First-principles data

VV⁰ in 3C-SiC with side Ge at (+0.8, −0.6, 0)% strain was studied in PBE (216 sites), where its zero-field splitting D equals 963.3 MHz, its contact coupling a of ¹³C at C1 equals 66.9 MHz and its dipolar coupling b of ¹³C at C1 equals 21.6 MHz. Within PBE spin-spin tensor, NV⁻ in diamond at (+2, +2, −1)% strain is found to have a zero-field splitting D of 2647 MHz and a rhombic splitting E of 0.837 MHz. NV⁻ in 3C-SiC (cap: Ge, side: Sn, back: Sn) at strain ε = (0, +2, +2)% was studied in PBE (216 sites), where its zero-field splitting D equals 977.3 MHz, its rhombic splitting E equals 5.99 MHz, its contact coupling a of ¹³C at C1 equals 114 MHz and its dipolar coupling b of ¹³C at C1 equals 19.4 MHz.